First-principles data

At the r2SCAN ΔSCF level, the Mg$_\text{Si}$–Na$_\text{i}$ pair in quartz (silica) (P3$_{2}$21) (charge -1, atom: Mg with 4 O at 1.84 to 1.94 Å and 1 Na at 2.63 Å, part of the defect) (remark: such values missed their lab check, which had only other elements; the frozen core may make Mg's shifts 10 to 20% too large) shows a Mg 2p core-level shift with respect to Mg_Si in the -2 charge state of 1.31 eV, a Mg 2p initial-state CLS vs. Mg_Si (q = -2) of 1.31 eV and a final-state component of the Mg 2p CLS (vs. Mg_Si with q = -2) of 0.00 eV.
According to HSE06 ΔSCF on r2SCAN geometries, Mg on B's site next to Mg on B's site in h-BN (P63/mmc) (at the measured lattice, charge -2, atom: Mg with 3 N at 1.88 to 2.00 Å, part of the defect) (remark: such values missed their lab check, which had only other elements; the frozen core may make Mg's shifts 10 to 20% too large) has a Mg 2p core-level shift with respect to Mg_B in the -1 charge state of 0.28 eV.
According to r2SCAN ΔSCF, the Mg$_\text{Ga}$–Ga$_\text{i}$ pair in monoclinic gallium oxide (charge 0, on the Ga site with 6 O at 1.94 to 2.08 Å, atom: Mg with 6 O at 1.90 to 2.24 Å and 1 Ga at 2.56 Å, part of the defect) (remark: such values missed their lab check, which had only other elements; the frozen core may make Mg's shifts 10 to 20% too large) has a Mg 2p core-level shift with respect to Mg_Ga in the -1 charge state of 1.10 eV, a Mg 2p initial-state CLS vs. Mg_Ga (q = -1) of 1.18 eV and a final-state component of the Mg 2p CLS (vs. Mg_Ga with q = -1) of -0.08 eV.
At the r2SCAN ΔSCF level, the Mg$_\text{In}$–N$_\text{P}$ pair in ZB indium phosphide (charge -1, atom: Mg with 1 N at 2.10 Å and 3 P at 2.57 Å, part of the defect) (remark: such values missed their lab check, which had only other elements; one k-point can split like atoms by about 0.3 eV; the frozen core may make Mg's shifts 10 to 20% too large) shows a Mg 2p core-level shift with respect to Mg_In in the -1 charge state of 0.33 eV, a Mg 2p initial-state CLS vs. Mg_In (q = -1) of 0.20 eV and a final-state component of the Mg 2p CLS (vs. Mg_In with q = -1) of 0.13 eV.
According to PBEsol ΔSCF on r2SCAN geometries, the Ni$_\text{Mg}$ defect in periclase (magnesium oxide) (charge +2, atom: Mg with 6 O at 2.04 to 2.35 Å, 4.3 Å from the defect) (remark: such values missed their lab check, which had only other elements; the frozen core may make Mg's shifts 10 to 20% too large) has a ΔE$_{B}$(Mg 2p) relative to the perfect crystal of 0.77 eV.
At the HSE06 ΔSCF on r2SCAN geometries level, Mg on Hf's site next to W on Hf's site in HfZrO4 (Pc) (polar orthorhombic phase, Hf and Zr in alternate (001) planes, charge 0, atom: Mg with 7 O at 2.04 to 2.44 Å, part of the defect) (remark: such values missed their lab check, which had only other elements; the frozen core may make Mg's shifts 10 to 20% too large) shows a Mg 2p core-level shift with respect to Mg_Hf in the -2 charge state of 0.38 eV.
At the PBEsol ΔSCF on r2SCAN geometries level, the Mg$_\text{Al}$–Va$_\text{O}$ pair in rhombohedral lanthanum aluminate (charge -1, atom: Mg with 5 O at 1.98 to 2.01 Å, part of the defect) (remark: such values missed their lab check, which had only other elements; the frozen core may make Mg's shifts 10 to 20% too large) shows a Mg 2p core-level shift with respect to Mg_Al in the -1 charge state of -0.06 eV.
According to HSE06 ΔSCF on r2SCAN geometries, the Mg$_\text{In}$–Mg$_\text{In}$ pair in bixbyite indium oxide (charge 0, on the In site with 6 O at 2.13 to 2.23 Å, atom: Mg with 6 O at 2.04 to 2.12 Å, part of the defect) (remark: such values missed their lab check, which had only other elements; the frozen core may make Mg's shifts 10 to 20% too large) has a Mg 2p core-level shift with respect to Mg_In in the -1 charge state of 0.40 eV.